The (100) facet of orthorhombic BeZn₂SSe₂ (Imm2) (d_slab = 3.8 Å) was studied in r2SCAN, where its electron affinity equals 2.74 eV.
trigonal CoAgSb₂ (P-3m1) was studied in PBEsol+DMFT, where its largest lasting moment of a d shell in the paramagnet equals 0.200 μB, its largest instantaneous moment of a d shell equals 1.336 μB and its mass enhancement of the quasiparticles equals 1.277.
tetragonal HfZr₆N₇ (I4/mmm) was studied in PET-OMAD-S (machine-learned potential), where its elastic constant C44 equals 97.48 GPa and its Poisson's ratio (Hill average) equals 0.265.
Within r2SCAN, monoclinic Co₂Rh₃PtNi₂ (Cm) is found to have a density of 12.04 g/cm³, a mean distance to the nearest neighbour of 2.562 Å, a lattice constant a of 17.17 Å, a lattice constant b of 2.676 Å, a lattice constant c of 4.437 Å and a β of the conventional cell of 91.65 °.
Measurements on FeSi2 (Cmce) find a band gap of 0.85 eV (orthorhombic β, 298 K, direct). orthorhombic FeSi₂ (Cmce) was studied in HSE06, where its calculated widest gap near the Fermi level equals 1.600 eV and its calculated gap between filled and empty levels equals 1.600 eV.
Within r2SCAN, Co4PdPt4Ni4 (I4/m) is found to have a net moment of 0.99 μB/atom.
A Pb_{Ag} center in monoclinic Cs₃KAg₂Sb₂ (Pm) (site fraction 1/8) was studied in HSE06 (remark: doubtful), where its calculated widest gap near the Fermi level equals 0.707 eV.
LaLuO2Bi2S4 (Imma) was studied in rev-vdW-DF2, where its energy of mixing from LuOBiS2 and LaOBiS2 in the P4/nmm structure equals 3.331 meV/atom.
Within HSE06, a neutral Sc-on-In antisite in ScPd5In2 (I4/mmm) (32-atom cell) is found to have a density of states within about 0.4 eV of the Fermi level of 0.249 states/eV per atom.
The (110) facet of tetragonal ScAuAg (I4mm) (d_slab = 12.4 Å) was studied in PBEsol, where its density of states within about 0.2 eV of the Fermi level equals 0.528 states/eV per atom.
Li substituting for W in WP2 (Cmc21) (25% Li) was studied in PBEsol, where its density of states within about 0.4 eV of the Fermi level equals 0.251 states/eV per atom.
Within HSE06, the (10-10) surface of Y2IrGa3 (P63/mmc) (14.1 Å film) is found to have a work function of 3.15 eV.
Within MACE-MPA-0 (machine-learned potential), an Al_{Ga} center in hexagonal CaAg₃Ga₂ (P6/mmm) (site fraction 1/12) is found to have a substitution energy of 0.00 eV.
A Co_{Ni} center in tetragonal Pd₂Ni₂GeSi (P4mm) (site fraction 1/8) was studied in r2SCAN, where its lattice constant a equals 3.560 Å, its lattice constant c equals 6.159 Å, its mean distance from the doped site to its 12 nearest neighbours equals 2.568 Å and its change in volume per atom equals -0.163 %.
Within HSE06, the (11-20) facet of hexagonal PdSn (P6₃/mmc) (d_slab = 6.1 Å) (remark: doubtful: it includes the strain energy of another functional's geometry) is found to have a surface energy of 0.98 J/m2.
Within PBEsol, In3Au6Bi2Sb (Cm) is found to have an energy of formation of -0.08 eV/atom.